Calculated properties

Ga3Al2P2Sb3 in R3m
functional: GGA-PBEsol
computed band gap: 0.0 eV

ordered Ga0.4Al0.6As in R3m, #160
functional: GGA-PBEsol
hole mass (harmonic mean over directions): 0.165 m_e
shear modulus (Hill average): 40.96 GPa
Young's modulus (Hill average): 103.1 GPa
elastic constant C11: 133.4 GPa
elastic constant C12: 44.01 GPa